Simulation summary

- LiH2OCl (Pmma), Se substituting for Cl, 1 in 8: PBEsol+SOC net μ$_{spin}$ per cell 0.951 μ_B, maximum spin magnetic moment on a single atom 0.458 μ_B, max. abs. orbital moment on a single atom 0.115 μ_B
- In$_{3}$Ga$_{2}$As$_{5}$ (C2), (100) facet, d$_{slab}$ = 14.0 Å: r²SCAN CBM depth below vacuum 3.56 eV
- ZrNbGa (P4/nmm), neutral gallium antisite on the zirconium site, calculated in a cell of 24 atoms: HSE N(E) within ~0.4 eV of E$_{F}$ 0.561 states/eV per atom
- Ba$_{2}$MgAu (P4/mmm), (110) facet, d$_{slab}$ = 11.4 Å: GGA-PBEsol N(E) within ~0.2 eV of E$_{F}$ 0.985 states/eV per atom
- Ba$_{2}$IrO$_{4}$ (I4/mmm), (100) facet, d$_{slab}$ = 10.0 Å: LDA vacuum work function 3.13 eV
- SrCaMgAsSb (Cmc2$_{1}$), (110) facet, d$_{slab}$ = 8.7 Å: PBEsol+D3 ionisation energy 3.16 eV
- MgZn6O7 (Imm2), neutral Zn vacancy (site 2 of 3), 28-atom cell: r²SCAN mean outward relaxation of the nearest neighbours around the defect 0.199 Å, maximum change in position of a host atom 0.228 Å
- B$_{8}$P$_{6}$SbAs (Amm2): LDA calculated band gap 1.00 eV